DFT results

Calculations on the reaction O-H* + SiH3Me → O-SiH2Me* + H2 (SiH3Me = methylsilane) on methylated amorphous SiO2 as a model for SiOCH, with 2.8 Si–CH3 nm⁻² and 1.4 OH nm⁻² (1.45 nm² cell) with optB88-vdW//r2SCAN+rVV10 (remark: r2SCAN+rVV10 missed its lab check on barriers; one patch of a glass that a learned potential made; the slab may have a lower form) yield an activation barrier relative to the adsorbed state of 1.69 eV and a TS energy relative to separated reactants of 1.12 eV.

Calculations on In in place of one Ti atom 4.2 Å below the Al-terminated γ-TiAl(110) surface (indices of the four-atom cell) with rev-vdW-DF2 (remark: this method missed its lab check on pure metals) yield an E_form(In_Ti) with respect to InH3(g) − 3/2 H2(g) and solid Ti of -1.16 eV.

Calculations on the surface reaction CH3CHCH_ads → CH3CCH_ads + H_ads on HfN(100), Hf/N termination with harmonic transition-state theory on rev-vdW-DF2 (remark: this method missed its lab check on barriers; the program warned about an electronic state) yield a log10(k_1/s⁻¹), forward step, T = 200 °C of 3.0, a log10(k_1/s⁻¹), forward step, T = 300 °C of 4.6, a log10(k_1/s⁻¹), forward step, T = 400 °C of 5.8 and a lg(k_rev/s⁻¹) at 300 °C, site-normalised, unit coverages of 6.6.

Calculations on the reaction N-H* + Hf(NMe2)4 → N-Hf(NMe2)3* + HNMe2 (Hf(NMe2)4 = tetrakis(dimethylamido)hafnium) on β-Si3N4(0001) surface terminated with 6.0 OH nm⁻² and 6.0 NH nm⁻² (1.50 nm² cell, gas at 10 Pa) with transition-state theory on rev-vdW-DF2//r2SCAN+rVV10 (remark: this method missed its lab check on sticking probabilities; an upper limit; from a constrained structure, not a true saddle; the slab has a lower form; with estimated vibrations) yield a log k (base 10, k in s⁻¹) for the surface reaction from the adsorbed state at 250 °C of 7.0.

With transition-state theory on HSE06-D3(BJ)//r2SCAN+rVV10, we obtain for the reaction NH3(g) → NH2* + H* (dissociative adsorption; NH2 goes to the Si atom and H to the C atom) at an atom of a step's edge and a top atom bonded to it (bare Si and bare C) on otherwise H-terminated 4H-SiC(000-1) with bilayer steps (2.62 nm² cell) (remark: r2SCAN+rVV10 missed its lab check on barriers) a log10 of the gas-surface reaction rate in s⁻¹ per free site at a reactant gas pressure of 1 Torr and 1600 °C of 4.8, a log10 k_ads→TS (k in s⁻¹) at 1100 °C of 11.3, a log10 k_ads→TS (k in s⁻¹) at 1350 °C of 11.6 and a log10 k_ads→TS (k in s⁻¹) at 1600 °C of 11.8.

With transition-state theory with Eckart tunneling on ωB97M-V//ωB97X-D3(BJ), we obtain for the oxidative addition RhCl(CO)2(g) + CH4(g) → RhH(CH3)Cl(CO)2(g) (remark: this method missed its lab check on rates; may be far slower at low pressure) a log10(k_∞/k_coll) at 100 °C of -12.7, a log10(k_∞/k_coll) at 200 °C of -10.8, a log10(k_∞/k_coll) at 300 °C of -9.6 and a log10(k_∞/k_coll) at 400 °C of -8.6.

With RPBE on rescaled r2SCAN geometries, we obtain for migration of the C interstitial in Mo (Im-3m) (remark: the same calculation in r2SCAN missed its lab check on diffusivities) a migration barrier for 3D diffusion without ZPE correction of 1.28 eV and a 3D diffusion barrier with r2SCAN zero-point correction of 1.24 eV.

With r2SCAN+rVV10, we obtain for the etch step (*Si)2(*SiH)SiF + F2(g) → (*Si)2SiF2 + *SiHF (F2 breaking the Si-Si dimer bond) on dimer-reconstructed Si(100)-(2×1) surface with each dimer atom capped by one H (1.18 nm² cell) (remark: not checked against measurements) an E(product) − E(separated reactants) of -8.21 eV and a reaction energy from the separated reactants to the product, at the best site found of -8.27 eV.

Calculations on the cell's unreacted O-H bonds (13, held in place) around the step O-H* + MoOCl4 → O-MoOCl3* + HCl on hydroxyl-covered (0001) face of alpha-Al2O3 with 15.3 bridged OH groups/nm² (1.4 nm² cell) with PBEsol Born charges (remark: not checked against measurements; the product may have lower forms; rough, from few k-points) yield a total integrated IR intensity of their stretching bands after the step (out-of-plane polarization) of 94 km/mol.

With r2SCAN+rVV10, we obtain for hydroxylated β-Ga2O3(010), with 5.8 terminal OH and 5.8 bridging OH per nm², after replacing 11.6 OH per nm² by Br (1.37 nm² cell) (remark: a rebuilt layer, which a real surface needn't reach) a mean Bader charge per added bromine atom bonded to 1 Ga of -0.49 e and a mean Br-Ga bond length for added Br bonded to 1 Ga of 2.283 Å.

With RPBE//r2SCAN+rVV10, we obtain for H2 adsorbed on a full inhibitor layer of benzaldehyde (bound by benzaldehyde → C7H5O* + ½ H2; 2.0 per nm²) on W(110) (clean surface) (1.48 nm² cell) (remark: r2SCAN+rVV10 missed its lab check on layers' densities and losses) a molecular E_ads, negative for exothermic adsorption of 0.12 eV.

Calculations on an inhibitor layer of trimethylamine (bound by NMe3 → NMe3*) on a-HfO2 slab with 6.7 surface OH per nm² (1.19 nm² cell, 0.8 molecules per nm²) with transition-state theory on rev-vdW-DF2//r2SCAN+rVV10 (remark: r2SCAN+rVV10 missed its lab check on layers' densities and losses; one patch of a glass that a learned potential made; this layer may not form) yield a log10 k_des (k_des in s⁻¹) for desorption of the intact molecule at 150 °C of 7.0, a log10 k_des (k_des in s⁻¹) for desorption of the intact molecule at 250 °C of 9.0, a log10 k_des (k_des in s⁻¹) for desorption of the intact molecule at 350 °C of 10.3 and a log10 k_des (k_des in s⁻¹) for desorption of the intact molecule at 450 °C of 11.2.

With scalar-relativistic r2SCAN, we obtain for an isolated neutral Zr–Rh atom pair (lowest electronic state found, the interaction energy over the bare nuclei's repulsion) (remark: not checked against measurements; r2SCAN's free Zr atom has a configuration that isn't the lowest in CCSD(T)) a screening function at r = 1.6 Å of 0.000169, a screening function at r = 1.8 Å of -0.000221 and a screening function at r = 2 Å of -0.000372.

With transition-state theory on CCSD(T)//PBE0-D3(BJ), we obtain for the gas-phase reaction Hf(tBu)Cl3 → HfHCl3 + Me2C=CH2 (remark: not checked against measurements) a log10 of the HPL rate constant k∞ in s⁻¹ at 200 °C of -1.6, a log10 of the HPL rate constant k∞ in s⁻¹ at 300 °C of 1.0 and a log10 of the HPL rate constant k∞ in s⁻¹ at 400 °C of 2.9.

With r2SCAN on r2SCAN+rVV10 geometries, we obtain for a surface Cu atom (bonded to 9 Cu, and to Hf of the adsorbate; 0.3 Å below the adsorbate-free surface's top heavy atom) beside intact adsorbed HfI4 on bare Cu(111) slab (coverage 1.14 per nm²) a ground-state QTAIM charge of Cu of -0.41 e and a Bader charge of Cu with the core hole (hole charge included) of 0.04 e.

Calculations on an isolated neutral Fe–Os atom pair (lowest electronic state found, head-on collision, by centre-of-mass energy) with scalar-relativistic LDA (remark: not checked against measurements) yield a distance of closest approach at 300 eV of 0.846 Å, a distance of closest approach at 1000 eV of 0.642 Å and a distance of closest approach at 3000 eV of 0.4664 Å.

With LAK on r2SCAN geometries, we obtain for a Zn atom (bonded to 4 O; 3.34 Å from the defect) at an O vacancy holding one H (charge -1; as H on metal; the missing O was bonded to 1 In, 1 Ga and 1 Zn; nearest metals Zn at 1.8 Å, In at 2.4 Å, Ga at 2.8 Å, In at 2.9 Å and Zn at 3.0 Å) in amorphous InGaZnO4 of low density (5.53 g/cm³) (remark: such values missed their lab check; a learned potential made the glass; metals trap two of the electrons, and in HSE06 such forms are almost never as stable as charge +1; includes a lasting rearrangement of the glass) a QCC C_Q for Zn-67 of 27.9 MHz.

With ωB97M-V/C-PCM//B3LYP-D4, we obtain for the Ge–H bond-breaking reaction of SiGe with HF in aqueous media (cluster model: Ge(SiH3)(OH)2–H) (3 further explicit waters, etchant at 1 mol/L, direct path with no adduct) (remark: this method missed its lab check; the change with temperature is unreliable; a lower path may exist; ωB97M-V's barriers for Ge and SiGe are far above those from measured etch rates) a log10 of the reaction rate per bond in 1/s from the Eyring equation at 80 °C with 1 M etchant of -5.0.

With HSE06, we obtain for an O atom (bonded to 2 Si at 1.66 to 1.68 Å and 1 Hf at 2.74 Å; 0.8 Å into the amorphous SiO2 from the SiO2/HfO2 interface nearest the channel's lower face) in a stack of HfO2/SiO2 doped with Al on (001)-oriented Si (remark: one small model of the interface) an IAO partial charge on O in the ground state of -0.91 e.

Calculations on substitutional W at the Sc site 4.9 Å below the Al/Sc-terminated Al3Sc(111) surface with rev-vdW-DF2 yield a height of W relative to the top atomic plane of the clean surface of -4.95 Å, a distance of W from the ideal lattice position of 0.03 Å, a shortest W–Al distance of 2.84 Å, a net charge on tungsten (Bader partitioning) of -1.98 e and a Δr_max (host atoms) of 0.10 Å.

Calculations on a vacancy on an outer site of N in free-standing monolayer MoSi2N4 with HSE06 (remark: such values missed their lab check) yield a (+/0) level relative to the valence band maximum of 0.64 eV, a (+/0) level's depth below the conduction band minimum of 1.64 eV, a vacuum-aligned ε(+1/0) of -5.16 eV, a (0/-) level relative to the valence band maximum of 1.58 eV, a (0/-) level's depth below the conduction band minimum of 0.70 eV and a vacuum-aligned ε(0/-1) of -4.21 eV.

Calculations on tetragonal (P42/nmc) Hf0.5Zr0.5O2 with Sc on 6.25% of the cation sites and compensating vacancies on 1.56% of the O sites (clamped to the polar phase's (111) plane at +1% biaxial strain, in its own lowest orientation, one quasi-random Hf15Zr15Sc2O63 cell) with PBEsol (remark: the same calculation in r2SCAN+rVV10 missed its lab check; the tetragonal cell is distorted, and is tetragonal only on average; functionals disagree widely) yield an ε_r^S (static, mean) of 41.7, an out-of-plane static permittivity at fixed strain, fourfold axis about 55° from the film normal of 32.8, a minimum principal static dielectric constant (clamped, constant strain) of 20.3, a second-largest principal static permittivity at constant strain of 40.6 and a highest principal static relative permittivity at constant strain of 64.3.

Calculations on IrF(ads) → Ir(ads) + F(ads) on H-covered Ir(211) (5.5 H atoms/nm²) (1.09 nm² cell) with rev-vdW-DF2 (remark: this method puts whole depositions too far uphill) yield a reaction energy relative to isolated adsorbed species, without coadsorbate interactions of 0.91 eV.

Calculations on the gas-phase protolysis MoO2Br2 + (CH3)3CNH2 → MoO2((CH3)3CNH)Br + HBr with PW6B95-D3(BJ)//ωB97X-D3(BJ) (remark: the same calculation in ωB97M-V missed its lab check on activation energies) yield an enthalpy of the singlet transition state relative to the separated reactants at 298 K of 37.9 kJ/mol.